| crystal | system | method | remark | result |
|---|---|---|---|---|
| gaseous AsO | name: arsenic monoxide | ωB97M-V//ωB97X-D3(BJ) | - | energy change of the cation on relaxation from the neutral geometry -0.10 eV; energy of the optimised anion relative to the vertically formed anion -0.11 eV |
| gaseous P(OMe) | name: methoxophosphorus | ωB97M-V//ωB97X-D3(BJ) | - | energy change of the cation on relaxation from the neutral geometry -0.35 eV; energy of the optimised anion relative to the vertically formed anion -0.11 eV |
| gaseous RuF2Cl | name: chlorodifluororuthenium | ωB97M-V//ωB97X-D3(BJ) | a ground state's spin is unsure | energy change of the cation on relaxation from the neutral geometry -0.13 eV |
| gaseous ZrClBr | name: bromochlorozirconium | ωB97M-V//ωB97X-D3(BJ) | not a one-electron transition, so may not be a spectrum's first strong band | energy change of the cation on relaxation from the neutral geometry -0.25 eV |
| gaseous (SiMeCl2)2 | name: 1,1,2,2-tetrachloro-1,2-dimethyldisilane | ωB97M-V//ωB97X-D3(BJ) | - | energy change of the cation on relaxation from the neutral geometry -0.71 eV |
| gaseous ReO3(OH) | name: hydroxotrioxorhenium | ωB97M-V//ωB97X-D3(BJ) | - | energy change of the cation on relaxation from the neutral geometry -0.42 eV; energy of the optimised anion relative to the vertically formed anion -0.79 eV |
| gaseous Sn(vinyl)2 | name: divinyltin | ωB97M-V//ωB97X-D3(BJ) | - | energy change of the cation on relaxation from the neutral geometry -0.40 eV; energy of the optimised anion relative to the vertically formed anion -0.08 eV |
| gaseous Si(NCO)3 | name: tris(isocyanato)silicon | ωB97M-V//ωB97X-D3(BJ) | - | energy change of the cation on relaxation from the neutral geometry -1.51 eV; energy of the optimised anion relative to the vertically formed anion -0.99 eV |
| gaseous Te(SiMe3) | name: (trimethylsilyl)tellurium | ωB97M-V//ωB97X-D3(BJ) | - | energy change of the cation on relaxation from the neutral geometry -0.22 eV; energy of the optimised anion relative to the vertically formed anion -0.14 eV |
| gaseous Ti(SH) | name: (sulfanyl)titanium | ωB97M-V//ωB97X-D3(BJ) | not a one-electron transition, so may not be a spectrum's first strong band | energy change of the cation on relaxation from the neutral geometry -0.04 eV |
| gaseous MoF2Cl4 | name: tetrachlorodifluoromolybdenum | ωB97M-V//ωB97X-D3(BJ) | - | energy change of the cation on relaxation from the neutral geometry -1.16 eV; energy of the optimised anion relative to the vertically formed anion -0.27 eV |
| gaseous SiH2(NMe2) | name: (dimethylamido)dihydridosilicon | ωB97M-V//ωB97X-D3(BJ) | - | energy change of the cation on relaxation from the neutral geometry -0.87 eV; energy of the optimised anion relative to the vertically formed anion -0.69 eV |